First-principles data

rhombohedral Hf3Al2B4 in R32, uniaxially strained by +0.8% along [1-100] by DFT-r2SCAN (remark: without LO-TO splitting) => highest zone-center phonon 738 cm⁻¹
Na2InGaSe4 in I-4 by DFT-HSE06 (remark: without LO-TO splitting) => highest zone-center phonon 248 cm⁻¹
hexagonal Ba2Ag8ZnHg in P-6m2 by DFT-HSE06 (remark: without LO-TO splitting) => highest zone-center phonon 174 cm⁻¹
trigonal Nb2Mo2SSe7 in P3m1 by GFN1-xTB (tight binding) (remark: doubtful: it relaxed to a cell whose proportions differ from the given one's by over 8%; without LO-TO splitting) => highest zone-center phonon 348 cm⁻¹
Sr3Sc2Au2O5Se2 in I4/mmm by r2SCAN+D3(BJ) (remark: without LO-TO splitting) => highest zone-center phonon 761 cm⁻¹
tetragonal K2NiCl4 in P4/mmm by DFT (LDA) (remark: without LO-TO splitting) => highest zone-center phonon 388 cm⁻¹
trigonal Pd2CuSn2 in P-3m1 by DFT-HSE06 (remark: without LO-TO splitting) => highest zone-center phonon 184 cm⁻¹
trigonal Ca3Se2Te in P-3m1 by DFT (LDA) (remark: without LO-TO splitting) => highest zone-center phonon 252 cm⁻¹
monoclinic Cu2CdSnSTe3 in Cm, at 1 GPa by DFT-r2SCAN (remark: without LO-TO splitting) => highest zone-center phonon 296 cm⁻¹
BaBi2O4 in C2/m, +1.2% biaxial strain in the (100) plane by HSE06+D3(BJ) (remark: without LO-TO splitting) => highest zone-center phonon 689 cm⁻¹
cubic Au7Si in Fm-3m by DFT-HSE06 (remark: without LO-TO splitting) => highest zone-center phonon 152 cm⁻¹
tetragonal Sc2ZrIn in P4/mmm, biaxially strained by -1% in the (001) plane by PET-OMAD-S (machine-learned potential) (remark: doubtful: it relaxed to a cell whose proportions differ from the given one's by over 8%; without LO-TO splitting) => highest zone-center phonon 181 cm⁻¹